At the r2SCAN+rVV10 level, m-phase Hf0.5Zr0.5O2 (P21/c) containing yttrium at 3.12% and phosphorus at 3.12% of all cations (stress-free, Hf15Zr15YPO64 SQS supercell, one configuration) shows an effective CN of Y of 6.7, an average bond length of Y of 2.249 Å, an effective CN of Hf of 6.6, an average bond length of Hf of 2.124 Å, an effective CN of Zr of 6.6 and an average bond length of Zr of 2.135 Å.